Compound & Space group & Functional & Remark & ΔH$_{mix}$ relative to Ga$_{8}$P$_{7}$Sb (Cm) and Al$_{8}$P$_{7}$Sb (Cm) [meV/atom] \\
\hline
ordered Al$_{0.625}$Ga$_{0.375}$P$_{0.875}$Sb$_{0.125}$ & Cm, no. 8 & DFT-LDA & doubtful: it includes the strain energy of another functional's geometry & 5.559 \\